Simulation summary

- non-crystalline InGaZnO<sub>4</sub> formed by cooling at 270 kelvin per picosecond, O atom (bonded to 2 In and 1 Ga; 3.30 Å from the defect) at interstitial H (charge +1; as a hydroxyl; nearest metals Zn at 2.4 Å, Zn at 2.5 Å, Ga at 2.6 Å, In at 2.8 Å and Zn at 2.8 Å): DFT (r2SCAN) (remark: not checked against measurements; a learned potential made the glass; includes a lasting rearrangement of the glass; without the cell's charged background, about 0.2 eV higher per unit of positive charge; with the core hole its sign may differ) O 1s binding energy shift in the initial-state approximation, relative to the O mean in the pristine film 0.38 eV, O 1s BE shift (initial state only, same atom, defective minus pristine) -0.06 eV
- amorphous In-Ga-Zn oxide (In:Ga:Zn = 3:1:1), O atom (of a hydroxyl; neighbours In at 2.27 Å (which has 6 O), In at 2.28 Å (6 O), In at 2.62 Å (6 O); H at 0.972 Å; 0.97 Å from the defect) at interstitial H (charge +1; as a hydroxyl; nearest metals In at 2.6 Å, In at 2.6 Å, In at 3.0 Å, Ga at 3.2 Å and In at 3.8 Å): DFT (r2SCAN) (remark: not checked against measurements; a learned potential made the glass; without the cell's charged background, about 0.2 eV higher per unit of positive charge; with the core hole its sign may differ) O 1s binding energy shift in the initial-state approximation, relative to the O mean in the pristine film 1.01 eV, O 1s BE shift (initial state only, same atom, defective minus pristine) 1.39 eV
- amorphous In-Ga-Zn oxide (In:Ga:Zn = 1:4:1), O atom (bonded to 1 In and 2 Ga; 2.78 Å from the defect) at an O vacancy (charge +2; the missing O was bonded to 1 In and 2 Ga; nearest metals In at 2.2 Å, Ga at 2.7 Å, Ga at 2.8 Å, In at 3.3 Å and Ga at 3.5 Å): DFT (r2SCAN) (remark: not checked against measurements; a learned potential made the glass; without the cell's charged background, about 0.2 eV higher per unit of positive charge; with the core hole its sign may differ) O 1s binding energy shift in the initial-state approximation, relative to the O mean in the pristine film -0.21 eV, O 1s BE shift (initial state only, same atom, defective minus pristine) -0.44 eV
- Ga<sub>2</sub>O<sub>3</sub> in the amorphous state, O atom (bonded to 3 Ga; 3.43 Å from the defect) at an O vacancy holding two H (charge +2; as one H on metal and a hydroxyl; the missing O was bonded to 3 Ga; nearest metals Ga at 1.8 Å, Ga at 1.9 Å, Ga at 2.2 Å, Ga at 2.8 Å and Ga at 2.9 Å): DFT (r2SCAN) (remark: not checked against measurements; a learned potential made the glass; without the cell's charged background, about 0.2 eV higher per unit of positive charge; with the core hole its sign may differ) O 1s binding energy shift in the initial-state approximation, relative to the O mean in the pristine film -0.07 eV, O 1s BE shift (initial state only, same atom, defective minus pristine) 0.03 eV
- amorphous InGaZnO_x (In/Ga/Zn molar ratio 4/1/1), O atom (bonded to 3 In and 1 Ga; 3.09 Å from the defect) at an O vacancy holding one H (charge +1; as H on metal; the missing O was bonded to 2 In, 1 Ga and 1 Zn; nearest metals Ga at 2.0 Å, Zn at 2.2 Å, In at 2.4 Å, In at 2.6 Å and In at 2.8 Å): DFT (r2SCAN) (remark: not checked against measurements; a learned potential made the glass; without the cell's charged background, about 0.2 eV higher per unit of positive charge; with the core hole its sign may differ) O 1s binding energy shift in the initial-state approximation, relative to the O mean in the pristine film -0.01 eV, O 1s BE shift (initial state only, same atom, defective minus pristine) 0.01 eV